First-principles data

When Mg2Ga2PN5 (Pc) is calculated with r2SCAN+rVV10, the formation energy is -0.98 eV per atom. When AgCuPdO2 (P2) is calculated with r2SCAN meta-GGA, the largest atomic moment is 0.56 μB, the magnetisation is 0.00 T and the lead of parallel spins over the best other order is -34 meV per magnetic atom. We ran r2SCAN meta-GGA on the (10-11) surface of Y2Mn3Si (R-3m) and found that its surface energy is 1.55 J/m². We ran r2SCAN+rVV10 on Ag3GaI4 (P1) and found that its volume is 32.9 Å³ per atom. We ran r2SCAN meta-GGA on HfZr2C (R-3m) and found that its volume is 18.3 Å³ per atom. We ran r2SCAN+rVV10 on CoNi2P (P4/nmm) and found that its density is 7.84 g/cm³, its energy above competing phases is 209 meV/atom, its cohesive energy is 4.80 eV/atom and its states at Fermi level is 0.45 per eV per atom. We ran r2SCAN meta-GGA on V3WN4 (P-6m2) and found that its formation energy is -1.12 eV per atom. We ran r2SCAN meta-GGA on thiospinel FeSc2S4 and found that its density is 3.14 g/cm³, its energy above competing phases is 30 meV/atom and its cohesive energy is 5.20 eV/atom. We ran r2SCAN+U on Sr4NiO5 (C2/m) (without spin polarization) and found that its volume is 15.3 Å³ per atom. We ran r2SCAN+rVV10 on Fr2SrCdAt6 (I4/m) and found that its formation energy is -1.25 eV per atom. When NaBaAlO3 (C2/c) is calculated with r2SCAN meta-GGA, the net magnetic moment is 0.00 μB per atom. We ran PBEsol+DMFT at 600 K with a fixed double counting, paramagnetic on Ba2V5SbAs4 (I4/m) (double counting: fixed, bands: pbesol, kelvin: 600) and found that its paramagnet's gap by DMFT is 0.0 eV, its mass enhancement by DMFT is 2.19, its electronic heat capacity coefficient γ by DMFT, per formula unit is 62.6 mJ/(mol K²), its paramagnet's largest lasting local moment along one axis by DMFT is 1.06 μB and its largest instantaneous local moment along one axis by DMFT is 2.16 μB. When the (10-12) surface of CrRu3Al2 (P-3m1) is calculated with r2SCAN meta-GGA, the work function is 4.76 eV. When Ir2PdGe (Cm) is calculated with r2SCAN meta-GGA, the formation energy is -0.12 eV per atom. When Ba5LaRu2Nb8O30 (P4/m) (double counting: following, bands: pbesol, kelvin: 600) is calculated with PBEsol+DMFT at 600 K, the magnetic ions' share of the states at the poorer edge of the gap by DMFT, taken as 0 if there is no gap or a wide band sets it is 0.00 %. We ran r2SCAN meta-GGA on NiNb3S6 (P6322) and found that its shear modulus is 64 GPa and its Young's modulus is 155 GPa. We ran HSE06 hybrid DFT on Bi5Mn7O18 (P-1) and found that its calculated band gap is 1.87 eV. When AuSb4P5 (P21) is calculated with r2SCAN+rVV10, the formation energy is 0.03 eV per atom. When NbGe2 (niobium digermanide) (Fddd) is calculated with r2SCAN meta-GGA, the formation energy is -0.29 eV per atom. In experiments on NbGe2 (P6222), the formation enthalpy is -20.8 kcal/mol, or -0.301 eV/atom (298 K). We ran r2SCAN meta-GGA on Sr3FeN3 (P21/c) and found that its calculated band gap is 0.20 eV. We ran r2SCAN meta-GGA on ScTa3N6 (C2) and found that its volume is 12.5 Å³ per atom. When Sr3MnO5 (P4/mmm) is calculated with r2SCAN+U, the net magnetic moment is 0.00 μB per atom. When NaV6O15 (Cm) (double counting: following, bands: pbesol, kelvin: 600) is calculated with PBEsol+DMFT at 600 K, the magnetic ions' share of the states at the poorer edge of the gap by DMFT, taken as 0 if there is no gap or a wide band sets it is 0.00 % and the quasiparticle weight by DMFT is 0.72. When Sc3Se4 (Cmmm) is calculated with r2SCAN meta-GGA, the density is 4.70 g/cm³, the energy above competing phases is -9 meV/atom, the cohesive energy is 5.13 eV/atom and the states at Fermi level is 0.29 per eV per atom.